First-principles data

Calculations on the Mg_Zn defect (site 1 of 2) in Cd4Zn2STe5 (P1, no. 1) (1-in-6 replacement) with HSE06 yield a theoretical largest energy gap near the Fermi level of 1.567 eV and a theoretical E_LUMO − E_HOMO of 1.567 eV.

With LAK, we obtain for ordered WS0.5Se1.5 (P3m1, no. 156) a theoretical largest energy gap near the Fermi level of 0.824 eV and a theoretical E_LUMO − E_HOMO of 0.824 eV.

Measurements on Mg2GeO4 (spinel, Fd-3m) find an optical gap of 5.1 eV (film, spectroscopic ellipsometry). Calculations on the Br_O defect in γ-Mg2GeO4 (1-in-32 replacement) with TASK yield a theoretical largest energy gap near the Fermi level of 2.775 eV and a theoretical E_LUMO − E_HOMO of 1.330 eV.

In the lab, undoped SiO2 (phase not stated) shows a band gap of 9.0 eV (indirect). With r²SCAN, we obtain for the Fe_Si defect in low cristobalite (SiO2) (x_Fe = 12.5%) a theoretical largest energy gap near the Fermi level of 2.446 eV and a theoretical E_LUMO − E_HOMO of 1.091 eV.